At the PET-MAD level, the (112) surface of TaNi5Be2 (P4/mmm) shows a ΔE_ads of undissociated N2 (relaxed and computed with an ML potential) of -0.43 eV.
At the PET-MAD level, the (0001) surface of Ru5Rh7 (R-3m) shows a ΔE_ads of undissociated N2 (relaxed and computed with an ML potential) of -0.71 eV.
According to PET-MAD, a (211)-oriented surface of YRu4Ge2 (P4_2/mnm) has a ΔE_ads of undissociated N2 (relaxed and computed with an ML potential) of -1.08 eV.
At the PET-MAD level, the (101) surface of ScCoSi (Pnma) shows a ΔE_ads of undissociated N2 (relaxed and computed with an ML potential) of -0.96 eV.
According to PET-MAD, the (001) surface of Ce7In3O2 (I4/mmm) has a ΔE_ads of undissociated N2 (relaxed and computed with an ML potential) of -1.17 eV.
According to PET-MAD, a (10-11)-oriented surface of Th2Ni11Zn6 (R-3m) has a ΔE_ads of undissociated N2 (relaxed and computed with an ML potential) of -0.95 eV.